First-principles data

Formula; Space group; System; Method; Remark; Room-temperature resistivity [μΩ-cm]; experiment
B2CaIr2; #70; cell parameters taken from SrIr2B2; PBEsol; -; 34.9; -
NPdV2; #194; cell parameters taken from Ti2PdN; PBEsol; -; 20.8; -
Cu5Al; P-62m; -; PBEsol; -; 3.5; -
TiMoAuAl; Pmmm; -; PBEsol; -; 26.4; -
Ti3VCN3; Pmm2; -; r²SCAN; -; 45.2; -
GaPd5; #189; -; r²SCAN; -; 13.6; -
MoV3; #225; -; PBEsol; -; 14.0; -
Al3Cu3Ni2; #189; -; r²SCAN; -; 7.9; -
AuPd2Sc3; #123; -; PBEsol; -; 21.5; -
vanadium (V); #227; -; r²SCAN; doubtful; 108.3; V (bcc, Im-3m): resistivity = 20 μΩ cm (298 K)
B2Co2Nb; #139; -; PBEsol; -; 12.8; -
MgZr4Ag; P4/mmm; -; PBEsol; -; 47.2; -
Hf2PdRu; #225; -; PBEsol; doubtful: two programs disagree under PBEsol; 23.4; -
AuCu6Ge; P-6m2; -; PBEsol; -; 9.6; -
Al5Pt; #12; -; PBEsol; -; 11.3; -
BaGaPd2; #166; -; PBEsol; -; 27.1; -